Simulation summary

HfO2 (space group Pca21), Lu on Hf's site, net spin 1 μB at charge 0 and 0 μB at charge -1 | DD-r2SCAN (remark: the same atoms are lower as another defect; such values missed their lab check) | effective phonon frequency ħΩ for charge state 0 in the 0/-1 configuration coordinate diagram: 26 meV | energy released on relaxing charge state -1 from the equilibrium geometry of charge state 0 to its own: 1.34 eV | Huang–Rhys factor S for relaxation in charge state -1 from the geometry of charge state 0: 41 | effective phonon frequency ħΩ for charge state -1 in the 0/-1 configuration coordinate diagram: 28 meV | PL FWHM (0 K, electron capture, initial charge 0): 0.55 eV